C₂₂H₁₄N₂ in P1̄, triclinic was studied in r2SCAN+rVV10 shifted to the HSE06 gap, where its Abbe number equals 12. Within r2SCAN+SOC, Ti2MnFeIr2Ga2 in P-4m2 is found to have an orbital moments (spins along c, Mn) of 0.049 μB, an orbital moments (spins along c, Fe) of 0.049 μB, an orbital moments (spins along a, Ti) of 0.010 μB, an orbital moments (spins along a, Mn) of 0.033 μB and an orbital moments (spins along a, Fe) of 0.061 μB. BiAsSe₃ in P2₁/m, monoclinic was studied in HSE06+SOC, where its undoped Seebeck coefficient (third, 900 K) equals -11 μV/K. Within r2SCAN+rVV10, Ba₁₂P₅N₂ in C2/m, monoclinic is found to have a magnetic moment of 0.00 μB per atom. Ti2CoNi in P4/mmm was studied in r2SCAN+SOC, where its orbital moments (spins along c, Ti) equals -0.004 μB, its orbital moments (spins along c, Co) equals 0.047 μB and its orbital moments (spins along b, Ti) equals -0.015 μB. Within DFT (r2SCAN), BaCa₂Al in P4/mmm, tetragonal is found to have a field gradient's asymmetry (Ba) of 0.00, a field gradient's asymmetry (Ca) of 0.00 and a field gradient's asymmetry (Al) of 0.00. Substitutional niobium on the tin site (Nb_Sn) in tin(IV) sulfide in R3̄m, rhombohedral (Wyckoff position 6c at (0, 0, 0.44)) was studied in hybrid DFT (HSE06), where its transition level above valence band (0/-1) equals 1.91 eV and its transition level below conduction band (0/-1) equals 0.36 eV. O on N's site in CaMg3SiN4 in I41/a (site 16f at 0.09 0.42 0.18, in the growth that favours it most) was studied in r2SCAN with HSE06 band edges, where its formation energy with Fermi level in mid gap equals 0.38 eV. melt-quenched amorphous SbSe (atomic ratio Sb:Se = 15:85) was studied in r2SCAN+rVV10, where its mean coordination equals 2.169 and its formation energy equals -0.011 eV/atom. Sr8Pd2Au in C2/m was studied in DFT (r2SCAN), where its field gradient Vzz (Au) equals -8.51 ×10²¹ V/m² and its field gradient's asymmetry (Au) equals 0.67. Rb₂KF₆ in Amm2, orthorhombic was studied in DFT (r2SCAN), where its formation energy equals -2.00 eV per atom. Within r2SCAN+SOC, RaLa₂MnS₅ in I4/mcm, tetragonal is found to have an orbital moments (spins along c, Mn) of 0.006 μB and an orbital moments (spins along a, Mn) of 0.008 μB.